A full inhibitor layer of aniline (bound by aniline → C6H6N* + H*, opening a bond of the surface) on methylated a-SiO2 slab modeling SiOCH, bearing 2.8 Si-CH3 groups and 1.4 OH groups per nm² (1.45 nm² cell, 4.1 molecules per nm²) was studied in ωB97M-V//r2SCAN+rVV10 (remark: r2SCAN+rVV10 missed its lab check on layers' densities and losses; one patch of a glass that a learned potential made; sensitive to the site; the slab may have a lower form; this layer may not form), where its total reaction energy of the layer divided by its number of molecules equals -0.52 eV.